We ran HSE06 hybrid DFT on a chromium substitutional on vanadium in CaV2O5 (space group Pmmn) (1/8 substitution) (remark: not the ground state) and found that its theoretical energy gap between occupied and unoccupied states is 2.183 eV, its total magnetization of the cell is 9 Bohr magnetons and its highest spin magnetic moment among all atomic sites is 1.670 Bohr magnetons.
We ran mBEEF on gold(III) phosphate (AuPO4) (space group C2/c) and found that its theoretical energy gap between occupied and unoccupied states is 2.288 eV.
When an antimony substitutional on tellurium (site 2 of 5) in ordered Cd0.6Hg0.4Te (space group Cm) (1/15 substitution) is calculated with AM05, the theoretical energy gap between occupied and unoccupied states is 0.000 eV.
When a cadmium substitutional on nickel in CdI2-type nickel dioxide (with 16.7% cadmium) is calculated with evGW0@r2SCAN, the theoretical energy gap between occupied and unoccupied states is 0.849 eV.
We ran r2SCANh on a neutral indium vacancy (site 4 of 5) in In5GaAs3Sb3 (space group P3m1) (36-atom supercell) and found that its theoretical energy gap between occupied and unoccupied states is 0.000 eV and its highest spin magnetic moment among all atomic sites is 0.114 Bohr magnetons.
When a niobium substitutional on hafnium in barium hafnium sulfide (BaHfS3) (space group Cmmm) (1/6 substitution) is calculated with HSE06 hybrid DFT, the theoretical energy gap between occupied and unoccupied states is 0.752 eV, the total magnetization of the cell is 1 Bohr magnetons and the highest spin magnetic moment among all atomic sites is 0.651 Bohr magnetons.
When Co substituting for Ag in AgAlS2 (space group P3m1) (1 in 9) is calculated with DFT (PBEsol), the theoretical energy gap between occupied and unoccupied states is 0.308 eV.
We ran DSH on a titanium substitutional on vanadium in t-lanthanum vanadate (1/6 substitution) and found that its theoretical energy gap between occupied and unoccupied states is 0.000 eV, its total magnetization of the cell is 1 Bohr magnetons and its highest spin magnetic moment among all atomic sites is 0.241 Bohr magnetons.
We ran AM05 on In2Ga4P3As3 (space group P1) and found that its theoretical energy gap between occupied and unoccupied states is 0.194 eV.
We ran HISS on a nitrogen substitutional on oxygen (site 2 of 4) in Na2BSO4F3 (space group P-1) (with 12.5% nitrogen) and found that its theoretical energy gap between occupied and unoccupied states is 4.319 eV, its total magnetization of the cell is 1 Bohr magnetons and its highest spin magnetic moment among all atomic sites is 0.541 Bohr magnetons.
We ran HSE06 hybrid DFT on a chlorine substitutional on oxygen in nickel orthosilicate (Ni2SiO4) (space group Fd-3m) (1/16 substitution) (remark: doubtful: the run may have ended in a false, metastable or unconverged electronic or spin state) and found that its theoretical energy gap between occupied and unoccupied states is 0.000 eV.
When a copper substitutional on calcium in tricalcium uranate (Ca3UO6) (space group R-3) (1/12 substitution) is calculated with HISS, the theoretical energy gap between occupied and unoccupied states is 4.442 eV, the total magnetization of the cell is 1 Bohr magnetons and the highest spin magnetic moment among all atomic sites is 0.762 Bohr magnetons.
When a neutral tin vacancy in ordered SnGe1.5Si0.5N4 (space group Imm2) (28-atom supercell) is calculated with B1WC, the theoretical energy gap between occupied and unoccupied states is 0.000 eV, the total magnetization of the cell is 4 Bohr magnetons and the highest spin magnetic moment among all atomic sites is 0.563 Bohr magnetons.
When a cadmium substitutional on antimony in LaPtSb (space group P6_3/mmc) (1/8 substitution) is calculated with vdW-DF-C09, the theoretical energy gap between occupied and unoccupied states is 0.000 eV.
We ran vdW-DF3-opt1 on a zinc substitutional on gallium (next to 4 P) in In5Ga2P6As (space group R3m) (1/6 substitution) and found that its theoretical energy gap between occupied and unoccupied states is 0.000 eV.
We ran HSE06 hybrid DFT on Ga7HgP4As4 (space group P1) (middle one of the dopant pairs) and found that its theoretical energy gap between occupied and unoccupied states is 0.154 eV.
We ran r2SCAN+D3(BJ) on a neutral antimony vacancy in Bi2SbSe3 (space group P-3m1) (36-atom supercell) and found that its theoretical energy gap between occupied and unoccupied states is 0.000 eV.
When a lead substitutional on indium (next to 4 As) in In6As5Sb (space group C2) (1/24 substitution) is calculated with r2SCAN-L, the theoretical energy gap between occupied and unoccupied states is 0.000 eV.
We ran DFT-LDA on copper tungstate (CuWO4) (space group P2_1/c) (remark: not the ground state) and found that its theoretical energy gap between occupied and unoccupied states is 0.000 eV.
We ran rev-vdW-DF2 on a rhenium substitutional on selenium (site 1 of 3) in hafnium triselenide (HfSe3) (space group P2_1/m) (1/24 substitution) and found that its theoretical energy gap between occupied and unoccupied states is 0.000 eV.
We ran DFT (PBEsol) on SnGe15 (space group Cm) (remark: doubtful: it relaxed to a cell whose proportions differ from the given one's by over 8%) and found that its theoretical energy gap between occupied and unoccupied states is 0.000 eV.
When Mn substituting for Si (site 2 of 5) in 15R-SiC (space group R3m) (1 in 20) is calculated with HSE06 hybrid DFT, the theoretical energy gap between occupied and unoccupied states is 0.000 eV, the total magnetization of the cell is 3 Bohr magnetons and the highest spin magnetic moment among all atomic sites is 3.266 Bohr magnetons.
When a neutral phosphorus vacancy (site 3 of 4) in In3Al3P4As2 (space group P3m1) (36-atom supercell) is calculated with HSE06 hybrid DFT, the theoretical energy gap between occupied and unoccupied states is 0.000 eV and the highest spin magnetic moment among all atomic sites is 0.068 Bohr magnetons.
When a phosphorus substitutional on antimony in ordered BiSbS0.5Te2.5 (space group P-1) (1/6 substitution) is calculated with rev-vdW-DF2, the theoretical energy gap between occupied and unoccupied states is 0.132 eV.
When Ge substituting for Cu in stannite Cu2ZnSiTe4 (space group I-42m) (1 in 10) is calculated with SG4, the theoretical energy gap between occupied and unoccupied states is 0.000 eV.
We ran DD-r2SCANH on Na substituting for Gd in hexagonal Gd2O3 (space group P-3m1) (25% Na) (remark: doubtful: the k-mesh, or the interpolation on it, may be too coarse) and found that its theoretical energy gap between occupied and unoccupied states is 0.379 eV.
When a boron substitutional on silicon in wurtz-stannite Cu2FeSiS4 (1/4 substitution) is calculated with HSE06 hybrid DFT, the theoretical energy gap between occupied and unoccupied states is 0.904 eV, the total magnetization of the cell is 17 Bohr magnetons and the highest spin magnetic moment among all atomic sites is 3.811 Bohr magnetons.
We ran DFT-LDA on a neutral tin vacancy (site 2 of 2) in ordered Cs1.5Rb0.5HgSn (space group Pm) (32-atom supercell) and found that its theoretical energy gap between occupied and unoccupied states is 0.000 eV.
When NiB4O7 (space group Cmcm) is calculated with DD-r2SCANH, the theoretical energy gap between occupied and unoccupied states is 6.636 eV and the highest spin magnetic moment among all atomic sites is 1.779 Bohr magnetons.
When a neutral gallium antisite on the phosphorus site (site 2 of 6) in Ga7P6Sb (space group R3m) (42-atom supercell) is calculated with HSE06 hybrid DFT, the theoretical energy gap between occupied and unoccupied states is 0.000 eV.
When Ge substituting for As in LiSnAs (space group R-3m) (12.5% Ge) is calculated with DFT-LDA, the theoretical energy gap between occupied and unoccupied states is 0.000 eV.
We ran optB88-vdW on a platinum substitutional on tin in orthorhombic cadmium stannate (1/4 substitution) and found that its theoretical energy gap between occupied and unoccupied states is 0.179 eV.